{"formula": "tetragonal SiC3", "sg": "P-4m2", "xc": "GGA-PBEsol", "V/N [Å^3/atom]": 7.9}
{"formula": "FeB-type TiSi", "case": "neutral vacancy on the Si sublattice, 32-site supercell, μ_Si at the Si-rich limit", "xc": "r²SCAN", "formation energy E_f [eV]": 2.89}
{"formula": "orthorhombic VPb2YO6", "sg": "Amm2", "case": "(010) slab, 9.3 Å slab", "xc": "GGA-PBEsol", "E_vac − E_VBM [eV]": 6.08}
{"formula": "triclinic ordered Hf0.25Zr0.75O2", "sg": "P1", "xc": "revPBE", "remark": "doubtful: it includes the strain energy of another functional's geometry", "E_f [eV atom⁻¹]": -3.47}
{"formula": "orthorhombic WTaO4", "sg": "Cmmm", "case": "neutral W antisite on the Ta site, supercell size: 24 atoms", "xc": "r²SCAN", "mean density of states in a window of roughly ±0.4 eV centred on EF [states/eV per atom]": 0.302}
{"formula": "GaAl4P4As", "sg": "R3m", "case": "(11-20) surface, 5.8 Å film", "xc": "GGA-PBEsol", "E_vac − E_VBM [eV]": 5.54}
{"formula": "monoclinic ordered Bi2Se1.5Te1.5", "sg": "P2/m", "case": "free-standing 2D crystal, 2-layer", "xc": "DFT-LDA", "E_vac − E_VBM [eV]": 5.54}
{"formula": "tetragonal Ni4Pt6CoFe", "sg": "I4/mmm", "xc": "GGA-PBEsol", "E_f [eV atom⁻¹]": -0.12}